{"formula": "L12 Pt3In", "sg": "Pm-3m", "case": "W substituting for In, 1 in 8", "xc": "r2SCAN+SOC", "near-Fermi-level density of states (DOS, window half-width ≈ 0.4 eV) [states/eV per atom]": 0.531}
{"formula": "Cu5Zn4Sn", "sg": "P4/mmm", "xc": "PBEsol", "near-Fermi-level density of states (DOS, window half-width ≈ 0.4 eV) [states/eV per atom]": 0.249}
{"formula": "orthorhombic TaIrSi", "sg": "Pnma", "case": "neutral tantalum-on-iridium antisite, 24-site supercell", "xc": "HSE06", "near-Fermi-level density of states (DOS, window half-width ≈ 0.4 eV) [states/eV per atom]": 0.270}
{"formula": "VTa3NbC5", "sg": "R3m", "case": "neutral V-on-Nb antisite, 40-atom cell", "xc": "PBEsol", "near-Fermi-level density of states (DOS, window half-width ≈ 0.4 eV) [states/eV per atom]": 0.385}
{"formula": "cubic NpAl3", "sg": "Pm-3m", "lab value": "ordered moment = 1.2 μB (AuCu3 type, for Np, neutron diffraction or Mössbauer)", "xc": "TASK", "remark": "not the ground state", "near-Fermi-level density of states (DOS, window half-width ≈ 0.4 eV) [states/eV per atom]": 1.059, "degree of spin polarisation around EF [%]": 68.72, "maximum local spin moment [Bohr magnetons]": 3.789}
{"formula": "SrZn3Ga", "sg": "I4mm", "case": "Sn substituting for Ga, 1 in 5", "xc": "r2SCAN+D3(BJ)", "near-Fermi-level density of states (DOS, window half-width ≈ 0.4 eV) [states/eV per atom]": 0.389}
{"formula": "hexagonal Ca3N", "sg": "P6_3/mcm", "case": "neutral missing nitrogen atom, 24-site supercell", "xc": "PBEsol", "near-Fermi-level density of states (DOS, window half-width ≈ 0.4 eV) [states/eV per atom]": 0.689}
{"formula": "tetragonal Mg3RhAg2", "sg": "P4/mmm", "case": "manganese substitutional on magnesium (13-fold site), substituted fraction x = 1/12", "xc": "PBEsol", "near-Fermi-level density of states (DOS, window half-width ≈ 0.4 eV) [states/eV per atom]": 0.333, "degree of spin polarisation around EF [%]": 3.69, "total spin moment ms of the cell [Bohr magnetons]": 3.859, "maximum local spin moment [Bohr magnetons]": 3.675}
{"formula": "tetragonal Zr2Ag", "sg": "I4/mmm", "case": "lead substitutional on silver, substituted fraction x = 1/9", "xc": "r²SCAN", "near-Fermi-level density of states (DOS, window half-width ≈ 0.4 eV) [states/eV per atom]": 0.696}
{"formula": "trigonal Pt2In3", "sg": "P-3m1", "case": "lithium substitutional on indium (11-fold site), substituted fraction x = 1/18", "xc": "HSE06", "near-Fermi-level density of states (DOS, window half-width ≈ 0.4 eV) [states/eV per atom]": 0.214}
{"formula": "orthorhombic MoPt6Ni5", "sg": "Cmmm", "xc": "r²SCAN", "near-Fermi-level density of states (DOS, window half-width ≈ 0.4 eV) [states/eV per atom]": 0.955, "degree of spin polarisation around EF [%]": -43.77, "maximum local spin moment [Bohr magnetons]": 0.888}
{"formula": "orthorhombic SrCaAuSi3", "sg": "Fmmm", "case": "antimony substitutional on silicon (site 1 of 2), substituted fraction x = 1/12", "xc": "r²SCAN", "near-Fermi-level density of states (DOS, window half-width ≈ 0.4 eV) [states/eV per atom]": 0.226}